Ni3In (P63/mmc), (10-10) surface, 9.1 Å film; BEEF-vdW (remark: doubtful: it includes the strain energy of another functional's geometry); surface energy 1.2 J/m²
orthorhombic Ge2 Pd2 Pt1 (#36), (1 0 0) surface, 3.8 Å film; DFT-r2SCAN; surface energy 1.2 J/m²
hexagonal Ag1 Ba1 Bi1 (#187), (112̄0) surface, 7.3 Å film; vdW-DF2 (remark: doubtful: it includes the strain energy of another functional's geometry); surface energy 0.5 J/m²
tetragonal Al3 Co1 Ru2 (#129), (1 0 0) surface, 4.1 Å film; DFT-PBEsol; surface energy 2.6 J/m²
SrAg2SbAs (P4/nmm), (100) surface, 11.5 Å film; HISS (remark: doubtful: it includes the strain energy of another functional's geometry); surface energy 0.6 J/m²
monoclinic Au1 Ca2 Pt1 (#11), (0 1 0) surface, 4.4 Å film; DFT-HSE06 (remark: doubtful: it includes the strain energy of another functional's geometry); surface energy 0.8 J/m²
monoclinic Ag1 Co1 La2 (#11), (0 1 0) surface, 4.5 Å film; DFT-HSE06 (remark: doubtful: it includes the strain energy of another functional's geometry); surface energy 0.7 J/m²
PbClI (P4/nmm), (100) surface, 7.1 Å film; HISS+SOC (remark: doubtful: it includes the strain energy of another functional's geometry); surface energy 0.1 J/m²